Simulation summary

At the GGA-PBEsol level, monoclinic (P21/c) HfO2 with W on 6.25% of the cation sites and compensating vacancies on 3.12% of the cation sites (stress-free, one quasi-random Hf29W2O64 cell) shows an ε$_r$^S (static, mean) of 19.1, an ε$_{min}$^S (static, smallest principal value) of 16.3, a second-largest principal static permittivity at constant strain of 19.9 and a highest principal component of the static clamped-strain permittivity of 21.0.
According to r²SCAN with HSE06 band edges, a Ti$_\text{Al}$ center in B3 AlP (remark: this method missed its lab check) has a highest stable charge q of 1 e.
According to HSE, B-substituted wurtzite Ga$_{0.75}$Sc$_{0.25}$N (8.33% cation-site substitution) (zero stress, one Ga$_{32}$Sc$_{12}$B$_4$N$_{48}$ special quasirandom structure (SQS)) (remark: not checked against measurements) has a static dielectric constant perpendicular to c at fixed strain of 10.69 and a static k value along c at fixed strain of 12.29.
According to HSE, a Ga vacancy with added H near the interface of amorphous Al2O3 on amorphous InGa3Zn2O8 (2.2 Å into the amorphous InGa3Zn2O8 from interface 1) (remark: one site in one model; not checked against measurements) has a H binding energy relative to interstitial H 5.5 Å into a-InGa$_3$Zn$_2$O$_8$, positive if bound, E$_F$ at the VBM of a-InGa$_3$Zn$_2$O$_8$ of -0.52 eV.
According to r²SCAN, substitutional Cu on the Ga site at the Ga-core 30° Shockley partial in AsGa in F$\bar{4}$3m, cubic (Burgers vector 1/6⟨112⟩, line along ⟨110⟩, glide plane (111), core structure: glide set, with its core atoms paired along the line, one defect per 16.0 Å of line) has a Cu nearest-neighbour distance at the dislocation core (q = 0) of 2.28 angstrom, a Löwdin atomic charge of Cu at the dislocation core (defect charge state 0) of 0.67 e, a distance r from the core center, most stable site, charge state 0 of 0.7 angstrom and an excess Voronoi cell volume in the defect-free core at its preferred segregation site (charge state 0) of -1.0 %.
According to r²SCAN ΔSCF on r²SCAN+rVV10 geometries, an Al atom (in C4H10AlO; bonded to O and C, and to 2 F of the surface) of reacted AlMe2(OiPr) (split into C4H10AlFO (with F from the slab, on F) and CH3 (on Si)) on β-Si3N4(0001) with 6.0 F and 6.0 NH per nm² (adsorbate coverage of 0.67 per nm²) (remark: not checked against measurements; other products may be lower) has an Al 2p3/2 XPS chemical shift with respect to Al bound to O and 2 C in gas-phase dimethylaluminium isopropoxide of -0.06 eV, an initial-state part of the Al 2p3/2 shift (relative to Al bonded to O and 2 C in gaseous AlMe2(OiPr)) of 0.50 eV and a final-state (screening) part of the Al 2p3/2 shift (relative to Al bonded to O and 2 C in gaseous AlMe2(OiPr)) of -0.56 eV.
At the LAK on r²SCAN geometries level, an O atom (bonded to 1 In, 1 Ga and 1 Zn; 3.60 Å from the defect) at an O vacancy (charge 0; the missing O was bonded to 2 In and 1 Zn; nearest metals Zn at 1.7 Å, In at 1.8 Å, In at 2.3 Å, Ga at 3.2 Å and Ga at 3.2 Å) in InGaZnO$_4$ (amorphous, quench rate = 270 K/ps) (remark: such values missed their lab check; a learned potential made the glass) shows a ¹⁷O quadrupolar coupling constant C_Q of 4.76 MHz.
According to r²SCAN, Al-doped InGaZnO$_4$ (R3m, 11.1% of Zn sites substituted, 1.4×10²¹ cm⁻³) (Ga and Zn ordered into separate layers, periodic impurities in the neutral charge state, lattice vectors from r2SCAN before doping, SOC off) (remark: the same calculation in HSE06 missed its lab check) has a free-carrier optical mass for light polarised along c (rigid-band host, equal electron concentration) of 0.519 mₑ and a m$_{opt}$,⊥c (undoped host, RBA, matched electron concentration) of 0.444 mₑ.
At the ωB97M-V/SMD//B3LYP-D4 level, acid hydrolysis of the Sc–O bond in the Sc$_2$O$_3$ cluster model ScF$_2$(H$_2$O)-OSc(OH)$_2$(H$_2$O) by aqueous H$_3$O⁺ (3 additional explicit water molecules, 1 M etchant, hydrolysis) (remark: this method missed its lab check; the metal has fewer neighbors than in many solids, so may react far more easily than its film; the metal may hold too few waters; ωB97M-V's barriers on metals are below measured ones; forms with a further bridge, which can be much lower, were left out) shows a Δ‡G at 25 °C (greatest increase from the reactants or any preceding local minimum) of 57.5 kJ mol⁻¹ and a decadic logarithm of the Eyring–Polanyi rate per bond in s⁻¹ at 25 °C with etchant at 1 mol dm⁻³ of 2.7.
At the HISS level, carbon substituting for oxygen near the interface of amorphous SiO$_2$ on amorphous InGaZnO$_4$, model 2 (at a depth of 6.6 Å in amorphous InGaZnO$_4$ from interface 1) (remark: one site in one model; a metastable level in HSE06; the glass itself may hold the carrier; the same calculation in HSE06 missed its lab check) shows an E$_t$ − E$_v$ (-1/-2), a-InGaZnO$_4$ of 2.73 eV.
According to PBEsol on rescaled r²SCAN geometries, an isolated [110] wire in vacuum, 1 nm in diameter, of CoSi in P2$_1$3, cubic (wire stoichiometry Co$_{23}$Si$_{23}$, 46 atoms in the 1D unit cell, temperature 300 K, axial current flow) (remark: not checked against measurements; another spin state competes) has a ballistic conductance for a Fermi level shift of -0.2 eV of 2.05 G₀, a ballistic conductance for a Fermi level shift of -0.1 eV of 1.94 G₀, a ballistic conductance for a Fermi level shift of +0.1 eV of 2.36 G₀ and a ballistic conductance for a Fermi level shift of +0.2 eV of 2.44 G₀.
At the LAK + Boltzmann transport level, Al/Pd-terminated B20 PdAl(210) with a flat, clean surface (cut with its top layer 0.21 Å above the next (Al/Pd) layer, primitive surface cell) (remark: the same calculation in r2SCAN missed its lab check on pure metals; leaves out conduction by topological surface states) shows a diffusivity of surface scattering, 1 - p (0 if perfectly specular) of 0.641, a surface-scattering contribution to the resistivity–thickness product per surface, thick-film limit, averaged over current directions of 21.50 μΩ cm nm, a (ρ$_{film}$ − ρ$_0$)·t/2 for a thick film with two identical surfaces, j ∥ [001] of 18.25 μΩ cm nm, a (ρ$_{film}$ − ρ$_0$)·t/2 for a thick film with two identical surfaces, j ∥ [1$\bar{2}$0] of 24.86 μΩ cm nm, a complement of the specularity parameter, 1 - p, before structural relaxation (0 for specular scattering) of 0.664 and an excess resistivity × film thickness per surface, thick-film limit, assuming completely diffuse surface scattering of 33.54 μΩ cm nm.
At the r²SCAN+rVV10 level, the tetragonal (P42/nmc) phase of ZrO$_2$ doped with Al on 18.8% of cation sites, with 4.69% of the O sites vacant for charge compensation (zero stress, one Zr$_{26}$Al$_6$O$_{61}$ special quasirandom structure (SQS)) (remark: this method missed its lab check; the tetragonal cell is distorted, and is tetragonal only on average) shows an ε$_r$^S (static, mean) of 24.9, an ε$_{min}$^S (static, smallest principal value) of 20.2, a second-largest principal static permittivity at constant strain of 26.5 and a highest principal component of the static clamped-strain permittivity of 28.1.
According to r²SCAN+rVV10, antipolar o-Hf$_{0.5}$Zr$_{0.5}$O$_2$ (Pbca) with 3.12% Ca cation substitution compensated by 1.56% vacancies on the O sublattice (epitaxial constraint: polar phase (111), biaxial strain -1%, orientation of lowest energy for this phase, 1 SQS, Zr$_{16}$Hf$_{15}$CaO$_{63}$) has a mean net Bader charge of Ca of 1.58 e, a mean net Bader charge of Hf of 2.72 e, a mean net Bader charge of Zr of 2.69 e and a mean net Bader charge of O of -1.36 e.
According to GGA-PBEsol, amorphous-phase Mo$_{65}$C$_{35}$ (prepared by the melt-quenching technique) (remark: some light atoms bonded to each other; a learned potential made the glass) has a DOS(E$_F$) of 0.56 states/(eV atom).
According to LAK on r²SCAN geometries, an H that isn't a hydroxyl's at an O vacancy holding one H (charge 0; with one electron trapped on metals) in amorphous indium gallium zinc oxide with an atomic ratio of In:Ga:Zn = 3:1:1 (remark: not checked against measurements; a learned potential made the glass; such forms are almost never the stable ones; most sites may ionize in a larger cell) has an average isotropic ¹H HFCC for 5 sites of 75 MHz, a minimum isotropic ¹H HFCC across 5 sites of 23 MHz, a maximum isotropic ¹H hyperfine coupling constant over 5 sites of 117 MHz and a 1σ dispersion in the isotropic part of the ¹H hyperfine tensor over 5 sites of 40 MHz.
At the ωB97M-V//PBE0-D3(BJ) level, the gas-phase reaction WF4Cl2 → WF4Cl + Cl shows a bond dissociation enthalpy (BDE) at 298 K of 269.5 kJ mol⁻¹, a ΔG (298 K, 1 bar) of 222 kJ mol⁻¹, a ΔG (500 K, 1 bar) of 190 kJ mol⁻¹ and a ΔG (700 K, 1 bar) of 158 kJ mol⁻¹.
According to ωB97M-V/SMD//B3LYP-D4, the first transition state in the aqueous cleavage of the In-P bond of In(OH)2(H2O)-PH2 (a cluster model of InP) by acetic acid (3 further explicit waters, etchant at 1 mol/L, a path on which the metal first binds the new group; at this point: 2 In-O bonds form) has an In–P(leaving group) Wiberg bond index of 0.89, an IAO atomic charge at the In centre of 1.36 e and an IAO charge q(P) of the leaving atom of -0.28 e.
At the ωB97X-D3(BJ) level, an intermediate in the gas-phase ligand metathesis NbF$_5$ + AlH$_3$ → NbHF$_4$ + AlH$_2$F (singlet, with both the reactant and the product bonds) shows a niobium–fluorine distance for the bond that the reaction cleaves of 2.11 angstrom, a Mayer bond order (MBO) of the Nb–F bond cleaved during the reaction of 0.35, an aluminum–hydrogen distance for the bond that the reaction cleaves of 1.74 angstrom, a Mayer bond order (MBO) of the Al–H bond cleaved during the reaction of 0.39, a d(Nb–H) for the bond formed by the reaction of 1.91 angstrom and a Mayer bond order of the new Nb–H bond made by the reaction of 0.56.
At the B2GP-PLYP-D3(BJ)//ωB97X-D3(BJ) level, the gas-phase dissociative electron attachment e⁻ + SiMe3(CF3) → SiMe2(CF3)⁻ + CH3 (remark: not checked against measurements) shows a 0 K thermochemical threshold energy of 2.28 eV.
At the r²SCAN+rVV10 level, the etch step (*Cl)2(*O)3AlCl → the surface without it + AlCl3(g) (AlCl3 leaving; once the site has reacted with 3 HCl) on bare (0001) surface of α-Al$_2$O$_3$ (1.37 nm² surface cell) (remark: not checked against measurements) shows a reaction energy to the separated products of 5.92 eV.
At the rev-vdW-DF2 level, Ir(211) with adsorbed CCHO shows a net adsorbate charge (Bader partitioning of the electron density) of -0.57 e, a ΔΦ upon adsorption (1 adsorbate per 1.09 nm²) of -0.27 eV and an upper end of the adsorbate's harmonic vibrational spectrum of 2969 1/cm.
At the r²SCAN+rVV10 level, the reaction O-H* + ZrCp(NMe2)3 → O-Zr(C5H5)(NMe2)2* + HNMe2 (first ligand exchange) on hydroxylated m-ZrO$_2$($\bar{1}$11) with 4.5 bridging OH groups per nm² (1.33 nm² surface cell) (remark: the saddle covers only part of the step; the saddle may be that of another motion) shows a transition-state interatomic distance of the H–N bond made in the reaction of 1.02 angstrom, a transition-state interatomic distance of the Zr–O bond made in the reaction of 3.41 angstrom, a TS bond length of the O–H bond that is cleaved of 3.32 angstrom, a TS bond length of the Zr–N bond that is cleaved of 3.33 angstrom and a lower bound on ν$_{imag}$ at the transition state of 48 1/cm.
At the harmonic transition-state theory on rev-vdW-DF2 level, loss of one H atom from adsorbed CHNH to the surface, forming CNH* and H*, on Si-terminated NbSi$_2$(10$\bar{1}$2) (remark: this method missed its lab check on barriers) shows a log₁₀ of the forward rate constant k$_f$ (s⁻¹) at 200 °C of 3.7, a log₁₀ of the forward rate constant k$_f$ (s⁻¹) at 300 °C of 5.4, a log₁₀ of the forward rate constant k$_f$ (s⁻¹) at 400 °C of 6.6 and a common logarithm of the rate constant of the back reaction in s⁻¹ per site, at 300 °C and unit coverages of 3.3.